LDA (VWN) predicts that Co5Zr in P6/mmm (remark: doubtful: it includes the strain energy of another functional's geometry) has a relative energy E_rel (reference: F-43m structure) of 12.73 meV atom⁻¹.
rVV10 gives indium sesquitelluride in Imm2 a relative energy E_rel (reference: F-43m structure) of -33.65 meV atom⁻¹.